{"formula": "gas-phase reaction TiF2(OH)2 → TiF2(OH) + OH", "xc": "PBE0-D3(BJ)", "Ti-O bond length to the leaving ligand in the reactant [Å]": 1.781, "total Wiberg-Mayer bond index to the leaving ligand": 1.04, "relaxed force constant of the bond that breaks [N/m]": 387, "q_Bader(leaving ligand) in the reactant [e]": -0.56, "electronic dissociation energy with fragments kept at their geometries in the reactant [kJ mol⁻¹]": 474}
{"formula": "gas-phase reaction TiF4(thf) → TiF4 + THF", "case": "thf: tetrahydrofuran", "xc": "PBE0-D3(BJ)", "Ti-O bond length to the leaving ligand in the reactant [Å]": 2.222, "total Wiberg-Mayer bond index to the leaving ligand": 0.24, "relaxed force constant of the bond that breaks [N/m]": 69, "q_Bader(leaving ligand) in the reactant [e]": 0.08, "electronic dissociation energy with fragments kept at their geometries in the reactant [kJ mol⁻¹]": 106}